Simulation summary

- In<sub>3</sub>CuN<sub>2</sub>S<sub>2</sub> (P-4m2): PBEsol softest optical mode frequency at q = 0 (negative if unstable) 61.81 1/cm